Calculated properties

With r2SCAN meta-GGA, we obtain for a film of crystalline CuMo on amorphous HfSiO₄, with 2 interfacial O atoms per nm² (remark: a learned potential made the glass) a work function of the parted electrode of 4.552 eV and a unrelaxed work of separation of 1.445 J/m². With r2SCAN meta-GGA, we obtain for largely disordered AlNi on amorphous HfO2 with 2 O/nm² between them (remark: a learned potential made the glass) a work function of the parted electrode of 4.908 eV and a unrelaxed work of separation of 3.369 J/m². With r2SCAN meta-GGA, we obtain for a film of crystalline V₃Ir on amorphous ZrO₂, with 2 interfacial O atoms per nm² (remark: a learned potential made the glass) a work function of the parted electrode of 4.814 eV and a unrelaxed work of separation of 3.647 J/m². Calculations on Pt3Sc on amorphous ZrO2 with r2SCAN meta-GGA (remark: a learned potential made the glass) yield a work function of the parted electrode of 3.847 eV and a unrelaxed work of separation of 2.670 J/m². Calculations on a film of crystalline IrRu on amorphous HfO₂, with 7 interfacial O atoms per nm² with r2SCAN meta-GGA (remark: a learned potential made the glass) yield a work function of the parted electrode of 6.306 eV and a unrelaxed work of separation of 1.608 J/m². With r2SCAN meta-GGA, we obtain for a film of crystalline Rh₃Hf on amorphous Al₂O₃, with 7 interfacial O atoms per nm² (remark: a learned potential made the glass) a work function of the parted electrode of 4.975 eV and a unrelaxed work of separation of 3.171 J/m². Calculations on largely disordered TiZn on amorphous HfO2 with 4.5 O/nm² between them with r2SCAN meta-GGA (remark: a learned potential made the glass) yield a work function of the parted electrode of 4.137 eV. With r2SCAN meta-GGA, we obtain for a film of NbNi on amorphous HfSiO₄ (remark: a learned potential made the glass) a work function of the parted electrode of 4.013 eV and a unrelaxed work of separation of 1.608 J/m². Calculations on a film of WZr on amorphous Al₂O₃ with r2SCAN meta-GGA (remark: a learned potential made the glass) yield a work function of the parted electrode of 3.323 eV and a unrelaxed work of separation of 3.356 J/m². Calculations on AlSr on amorphous HfO2 with r2SCAN meta-GGA (remark: a learned potential made the glass) yield a work function of the parted electrode of 2.592 eV and a unrelaxed work of separation of 2.070 J/m². With r2SCAN meta-GGA, we obtain for a film of Co₃Pt on amorphous ZrO₂ (remark: a learned potential made the glass) a work function of the parted electrode of 4.524 eV and a unrelaxed work of separation of 1.760 J/m². Calculations on a film of Nb₃Pt on amorphous HfSiO₄ with r2SCAN meta-GGA (remark: a learned potential made the glass) yield a work function of the parted electrode of 3.931 eV and a unrelaxed work of separation of 1.762 J/m². Calculations on a film of largely disordered Tl on amorphous HfO₂, with 4.5 interfacial O atoms per nm² with r2SCAN meta-GGA (remark: a learned potential made the glass) yield a work function of the parted electrode of 4.269 eV. Calculations on a film of crystalline Nb₃YN₄ on amorphous ZrO₂, with 7 interfacial O atoms per nm² with r2SCAN meta-GGA (remark: a learned potential made the glass) yield a work function of the parted electrode of 4.603 eV. Calculations on a film of AuZr on amorphous HfO₂ with r2SCAN meta-GGA (remark: a learned potential made the glass) yield a work function of the parted electrode of 3.468 eV and a unrelaxed work of separation of 3.118 J/m². Calculations on a film of largely disordered NiTa on amorphous HfO₂, with 7 interfacial O atoms per nm² with r2SCAN meta-GGA (remark: a learned potential made the glass) yield a work function of the parted electrode of 4.873 eV. Calculations on a film of AgPb on amorphous Al₂O₃ with r2SCAN meta-GGA (remark: a learned potential made the glass) yield a work function of the parted electrode of 3.875 eV and a unrelaxed work of separation of 0.252 J/m². Calculations on a film of crystalline Hf₃MoC₄ on amorphous HfO₂, with 4.5 interfacial O atoms per nm² with r2SCAN meta-GGA (remark: a learned potential made the glass) yield a work function of the parted electrode of 5.015 eV. Calculations on a film of Cu₃Hf on amorphous Al₂O₃ with r2SCAN meta-GGA (remark: a learned potential made the glass) yield a work function of the parted electrode of 3.966 eV and a unrelaxed work of separation of 1.799 J/m². Calculations on a film of crystalline IrNi on amorphous HfSiO₄ with r2SCAN meta-GGA (remark: a learned potential made the glass) yield a work function of the parted electrode of 5.325 eV and a unrelaxed work of separation of 1.001 J/m². With r2SCAN meta-GGA, we obtain for a film of crystalline Al on amorphous Al₂O₃, with 2 interfacial O atoms per nm² (remark: a learned potential made the glass) a work function of the parted electrode of 4.098 eV and a unrelaxed work of separation of 1.579 J/m². Calculations on a film of MoPt on amorphous ZrO₂ with r2SCAN meta-GGA (remark: a learned potential made the glass) yield a work function of the parted electrode of 4.387 eV and a unrelaxed work of separation of 2.645 J/m². With r2SCAN meta-GGA, we obtain for a film of HfPt on amorphous HfO₂ (remark: a learned potential made the glass) a work function of the parted electrode of 3.677 eV and a unrelaxed work of separation of 3.351 J/m². With r2SCAN meta-GGA, we obtain for a film of crystalline Mo₃Rh on amorphous ZrO₂, with 7 interfacial O atoms per nm² (remark: a learned potential made the glass) a work function of the parted electrode of 5.525 eV and a unrelaxed work of separation of 2.180 J/m². Calculations on a film of crystalline Ru₃Pt on amorphous ZrO₂, with 2 interfacial O atoms per nm² with r2SCAN meta-GGA (remark: a learned potential made the glass) yield a work function of the parted electrode of 5.653 eV and a unrelaxed work of separation of 1.543 J/m². Calculations on a film of W₃Sr on amorphous HfO₂ with r2SCAN meta-GGA (remark: a learned potential made the glass) yield a work function of the parted electrode of 2.654 eV and a unrelaxed work of separation of 2.192 J/m². Calculations on crystalline Pt3Al on amorphous HfO2 with 7 O/nm² between them with r2SCAN meta-GGA (remark: a learned potential made the glass) yield a work function of the parted electrode of 5.635 eV and a unrelaxed work of separation of 3.263 J/m². Calculations on a film of crystalline TaZr on amorphous HfO₂, with 4.5 interfacial O atoms per nm² with r2SCAN meta-GGA (remark: a learned potential made the glass) yield a work function of the parted electrode of 4.325 eV and a unrelaxed work of separation of 3.581 J/m². Calculations on a film of crystalline W₃Hf on amorphous Al₂O₃, with 2 interfacial O atoms per nm² with r2SCAN meta-GGA (remark: a learned potential made the glass) yield a work function of the parted electrode of 4.518 eV and a unrelaxed work of separation of 2.872 J/m². Calculations on a film of Ta₃Be on amorphous HfO₂ with r2SCAN meta-GGA (remark: a learned potential made the glass) yield a work function of the parted electrode of 4.061 eV and a unrelaxed work of separation of 3.406 J/m². With r2SCAN meta-GGA, we obtain for a film of crystalline Re₃Ni on amorphous ZrO₂, with 7 interfacial O atoms per nm² (remark: a learned potential made the glass) a work function of the parted electrode of 5.990 eV and a unrelaxed work of separation of 2.181 J/m². Calculations on a film of Re₃Pb on amorphous HfO₂ with r2SCAN meta-GGA (remark: a learned potential made the glass) yield a work function of the parted electrode of 4.212 eV and a unrelaxed work of separation of 0.227 J/m².